Simulation summary

Task: estimate the r2SCAN result for the neutral Ru vacancy (V(Ru)) (site 2 of 2) in Zr2Ru3PdSi3 (Amm2) (calculated in a cell of 36 atoms).
Answer: density of electronic states g(E) within roughly 0.4 eV on either side of the Fermi level 0.489 states/eV per atom